formula & symmetry & case & method & remark & result \\
\hline
Al₄GeIr₅ & P4/mmm, tetragonal & - & HISS & doubtful & density of states N(E) averaged over approximately E_F ± 0.2 eV 0.178 states/eV per atom \\
CGeSi & P3m1, trigonal & -2% [0001] uniaxial strain & mBEEF & - & density of states N(E) averaged over approximately E_F ± 0.2 eV 0.166 states/eV per atom \\
NbAl2 & Cmmm & - & DFT (PBEsol) & without LO-TO splitting & highest Γ-point phonon frequency 382 cm-1 \\
Ba₃OS₂ & P3̄m1, trigonal & - & Hartree-Fock & - & cell volume per atom 31.1 Å³ per atom \\
α-hexaboron monoxide & - & external pressure of 6 GPa & r2SCAN meta-GGA & - & relative volume variation -2.431 % \\
KAgSe & P4/nmm & +1.8% shear strain between [001] and [110] & HSE06 hybrid DFT & - & average nearest-neighbour interatomic distance 2.982 Å; distance from selenium to the closest atom in its first coordination shell 2.804 Å; maximum distance from Se to its first-shell neighbors 2.814 Å \\
Al₂BiInP₂ & P3m1, trigonal & - & r2SCAN meta-GGA & - & crystal density 4.600 g cm⁻³; average nearest-neighbour interatomic distance 2.460 Å; lattice parameter a 3.748 Å; c 13.05 Å; average of the 4 shortest interatomic distances from the Bi site 3.514 Å \\
KNa₂OPS₃ & Cm, monoclinic & external pressure of 1.5 GPa & DFT (PBEsol) & doubtful: it relaxed to a cell whose proportions differ from the given one's by over 8% & lowest zone-centre optic mode frequency (negative when imaginary) 68.45 cm-1; mean electronic dielectric constant ε_∞ 3.789; zero-frequency electronic refractive index (directional average) 1.946 \\